Computed values

Calculations on ZrMnSi2 (Immm, No. 71) with r²SCAN yield a d ln μ/d ln V of the magnetic moment μ of 2.37 and a modulus of hydrostatic compression of 131 GPa.
With r²SCAN, we obtain for Sc12In3Sn (P4/mmm) a d ln μ/d ln V of the magnetic moment μ of 0.19 and a modulus of hydrostatic compression of 66.4 GPa.
With r²SCAN, we obtain for Mn2FeIr (I-4m2) a d ln μ/d ln V of the magnetic moment μ of 0.75 and a modulus of hydrostatic compression of 156 GPa.
With r²SCAN, we obtain for EuPt2Si2 (P4/nmm) a d ln μ/d ln V of the magnetic moment μ of 0.03 and a modulus of hydrostatic compression of 139 GPa.